Ba2Pd2GaAl (Ibam) was studied in r2SCAN+rVV10, where its calculated energy gap equals 0.00 eV.
Within r2SCAN+rVV10, monoclinic MnNbSe4 (P2/m) is found to have a calculated energy gap of 0.00 eV.
Within HSE, the random-alloy phase of Zn0.625Ni0.375TiO3 (R-3) is found to have a calculated energy gap of 4.34 eV.
Within HSE, a random alloy of Sn0.733Y0.267Te (Fm-3m) (remark: The cell didn't keep the structure that is given, since its atoms moved up to 1.8 Å from their sites and it was strained by 9%, so its values are those of a distorted form) is found to have a calculated energy gap of 0.50 eV.
Within HSE, the random-alloy phase of Nb0.25Hf0.75O2 (P2_1/c) is found to have a calculated energy gap of 1.53 eV.
The random-alloy phase of Ca0.5Sr0.5Ta2O6 (Pnma) was studied in HSE, where its calculated energy gap equals 5.01 eV.
Within HSE, the random-alloy phase of Tc0.067Si0.933C (F-43m) is found to have a calculated energy gap of 0.73 eV.
Within HSE, the random-alloy phase of La0.25Gd1.75CuO4 (I4/mmm) is found to have a calculated energy gap of 2.56 eV.
Within r2SCAN+rVV10, monoclinic BiInS2 (C2/m) is found to have a calculated energy gap of 0.00 eV.
TaPd2 (Immm) was studied in r²SCAN, where its calculated energy gap equals 0.00 eV.
The random-alloy phase of HfS1.125Se1.875 (P2_1/m) was studied in HSE, where its calculated energy gap equals 1.39 eV.
Within HSE, the random-alloy phase of Ru0.25Zr0.75O2 (P2_1/c) is found to have a calculated energy gap of 1.92 eV.
Within r2SCAN+rVV10, monoclinic MnMoSe4 (Cm) is found to have a calculated energy gap of 0.06 eV.
Within r²SCAN, fluorite-type PtSn2 is found to have a calculated energy gap of 0.00 eV.
Within HSE, the random-alloy phase of ZnFe1.5V0.5O4 (Fd-3m) is found to have a calculated energy gap of 1.94 eV.
The random-alloy phase of HgTe0.762Se0.238 (P3_221) was studied in HSE, where its calculated energy gap equals 1.08 eV.